{"compound": "WSe2", "system": "sheet, +4% biaxial strain in its plane", "method": "SevenNet-l3i5 (machine-learned potential)", "lowest optical phonon at the zone centre (negative if imaginary) [cm⁻¹]": 123.5}
{"compound": "Gd₂NiAs₂", "space_group": "#194", "method": "PBE+U", "formation energy [eV/atom]": -1.21}